{"compound": "monoclinic Ga6Cd3Zn2LiBa3", "space_group": "#5", "method": "PBEsol", "DOS within ~0.4 eV of E_F [states/eV per atom]": 0.504, "energy relative to the composition-weighted average of BaZnCdGa2 and BaLiCdGa2 in their Imm2 forms [meV atom⁻¹]": -0.019}
{"compound": "AgNbZr2", "system": "(110)-oriented film, about 7 Å thick, with Cd for the outermost Ag", "method": "r²SCAN", "calculated E_g [eV]": 0.00}
{"compound": "monoclinic ZrSSe", "space_group": "#10", "system": "two-dimensional crystal, 4 layers", "method": "HSE06+D3", "energy of cleavage [J m⁻²]": 0.27}
{"compound": "tetragonal Ru3Hf5", "space_group": "#123", "system": "Au atom occupying a Ru lattice site (site 1 of 2), 1 in 12", "method": "PBEsol", "energy of substitution [eV]": 0.46}